Computed values

| Formula | Symmetry | System | Method | Surface energy σ [J m-2] |
|---|---|---|---|---|
| Mg3Hg2Se5 | I-4m2 | (101) surface | DFT (r2SCAN) | 0.44 |
| monoclinic Mg2Nb2O7(11-1) slab | C2/m, no. 12 | - | DFT (r2SCAN) | 0.93 |